{"compound": "Sr₃Zr₂O₇", "space_group": "I4/mmm, #139", "system": "(100) surface plane", "method": "r²SCAN+rVV10", "ionization potential [eV]": 4.2}
{"compound": "AgMn₄O₈", "space_group": "Cm, #8", "method": "hybrid DFT (HSE06)", "computed band gap [eV]": 2.0}
{"compound": "BaAu2SnS4", "space_group": "C2221", "system": "(011) surface", "method": "r²SCAN+rVV10", "ionization potential [eV]": 5.8}
{"compound": "KGaGeSe4", "space_group": "Pnnm", "method": "r²SCAN+rVV10", "volume [Å³ per atom]": 29}
{"compound": "ZrOS", "space_group": "P213", "system": "(221) surface", "method": "DFT (r2SCAN)", "surface energy [J/m²]": 0.9}
{"compound": "L12 ScIr₃", "method": "r²SCAN+rVV10", "density [g/cm³]": 17.32, "energy above competing phases [meV/atom]": -1, "cohesive energy [eV/atom]": 7.40, "states at Fermi level [per eV per atom]": 1.06}
{"compound": "Rh₃Al₄", "space_group": "R-3m, #166", "method": "DFT (r2SCAN)", "energy of formation [eV per atom]": -1.0}
{"compound": "AgGaGe₂Se₆", "space_group": "Cc, #9", "method": "G0W0@r²SCAN (with r²SCAN's spin-orbit coupling added)", "computed least direct gap by G0W0 with spin-orbit coupling [eV]": 2.45, "computed excess of the least direct gap over the band gap by G0W0 with spin-orbit coupling [eV]": 0.03}
{"compound": "LiHgPS₄", "space_group": "I-4, #82", "method": "DFT (r2SCAN)", "electrons' distance to the next band at their edge [eV]": 0.98, "holes' least distance to the next band, among the states near their edge [eV]": 0.38, "hole mass in the lightest direction [mₑ]": 1.17, "hole mass in the heaviest direction [mₑ]": 1.19, "distance from the holes' edge to the other spin's [eV]": 0.00, "holes' distance to the next band at their edge [eV]": 0.49}
{"compound": "BiS2", "space_group": "C2/m", "method": "DFT (r2SCAN)", "electronic permittivity by r2SCAN": 11.67}
{"compound": "Zr₂TaN₃", "space_group": "I4/mmm, #139", "method": "DFT (r2SCAN)", "energy of formation [eV per atom]": -1.6}
{"compound": "Th₃CoCd₃", "space_group": "Fd-3m, #227", "system": "(111) surface plane", "method": "the study of a molecule's splitting in DFT (r²SCAN, on a path from the gas that only a learned potential relaxed)", "remark": "on the ThCd side of (111)", "barrier to splitting gaseous H2 in r2SCAN [eV]": 0}